Simulation summary

- Ba2SrMgTa2O9 (P3m1): r2SCAN+U, scaled to measurement photoluminescence (PL) emission energy of divalent manganese from r2SCAN with a Hubbard U correction 1.65 eV